Computed values

[DFT (r2SCAN)] PdAuIn4 intermetallic (space group P4/mmm), (101) slab, 14.9 Å film: work function = 4.12 eV
[HISS] LaTi2Ga4 (space group I4/mmm): calculated bandgap energy = 0.00 eV
[r2SCAN+rVV10] WMo2VTe8 (tungsten molybdenum vanadium telluride) (space group P3m1), neutral interstitial Te (Te_i), 36-atom cell: total magnetization of the cell = 2.999 μ_B, largest single-site spin moment (m_max) = 1.329 μ_B
[N12-SX] In6GaBi2, (001) film, about 8 Å thick (on the ordered crystal's own axes): calculated bandgap energy = 0.00 eV
[DD-r2SCANH] tetragonal zircon bismuth vanadate: calculated largest E_g near the Fermi energy = 4.374 eV, calculated HOMO-LUMO energy gap ΔE_HL = 4.374 eV
[DFT (PBEsol)] Cs2AuBr7 (cesium gold bromide) (space group I4/mmm): lowest ω_opt(Γ) (< 0 if imaginary) = 22.24 cm⁻¹
[GAM] Hf3Mn2Ir intermetallic (space group P4/mmm), (110) slab, 8.9 Å film: magnetic moment per atom = 0.54 Bohr magnetons per atom
[vdW-DF] Sr2LaTe3 (space group P-3m1), (10-10) surface, 11.9 Å film: DOS within ~0.2 eV of E_F = 0.517 states/eV per atom
[SCAN+rVV10] Hf2TiPd4As4 (hafnium titanium palladium arsenide) (space group P1), neutral Pd-on-Hf antisite (PdHf) (15-fold site), 33-atom cell: calculated HOMO-LUMO energy gap ΔE_HL = 0.000 eV
[DFT (r2SCAN)] AgNiO2 (space group C2/m): shortest interatomic distance d_min = 1.846 Å
[HISS] Ba2MgAu intermetallic (space group R3m): calculated bandgap energy = 0.00 eV
[MS0] indium(I) sulfide (space group R-3m), substitutional Pb on the In site (PbIn) (3-fold site), 1 in 16: DOS within ~0.4 eV of E_F = 0.319 states/eV per atom